Computed values

vdW-DF2 gives GeH₄ adsorbate on the Ti-terminated face of bare TiN(111) (coverage 1.08 per nm², reacted: split into GeH (on Ti) and 3 × H (on Ti), 3 Ge-H bonds opened) a shortest interfacial Ge-Ti bond, adsorbate Ge to substrate Ti of 2.63 angstrom.